SnSi3O8 (space group Immm)
functional: DFT-HSE06
theoretical band gap: 5.7 eV

GdZnIn2 (space group C2/m), gap: HSE06, wavelength: 248, period: 100, width: 30, height: 150
functional: Meep, on r2SCAN
wire-grid extinction ratio at 248 nm: 22.2 dB
wire-grid transmittance at 248 nm: 53 %